With rev-vdW-DF2, we obtain for the loss of one Br atom from adsorbed Hf(NH₂)Br₃ to the Hf/N-terminated HfN(100) surface, leaving Hf(NH₂)Br₂* and Br* (remark: this method puts whole depositions too far uphill) a ΔEr (each adsorbed species calculated separately) of 0.75 eV.
Calculations on gaseous BCl2(hmds) (name: (bis(trimethylsilyl)amino)dichloroborane) with binary-encounter-Bethe (BEB) theory on Hartree-Fock orbitals with an ωB97M-V threshold (remark: not checked against measurements) yield a position of the maximum in the electron ionisation cross-section of 73 eV.
Calculations on the band of the C-C stretch of CH3 bonded to C (mixed with the N-C stretch of CH2 bonded to C and N; N-C stretch of CH3 bonded to N; the 2nd highest in wavenumber of 3 such; one mode per cell) at the reacting site after the step Hf(NEtMe)4 → Hf(NEtMe)3* + NEtMe* on adsorbate-free Si(100) with tilted dimers in a p(2×2) arrangement (1.2 nm² cell) with DFT (PBEsol) (remark: the product may have lower forms) yield a harmonic wavenumber of 990 cm⁻¹.
Calculations on BH₃ adsorbed on Ir(211) with an F precoverage of 14.6 nm⁻² (1.09 nm² cell) with rev-vdW-DF2 (remark: the layer rearranges into a higher form than its reference, and a lower one may exist; the layer has a lower arrangement that the search missed) yield an adsorbate net charge from Bader charge analysis of 0.41 e, an adsorption-induced work function change of -0.34 eV and a harmonic ν_max of the adsorbate of 2575 cm⁻¹.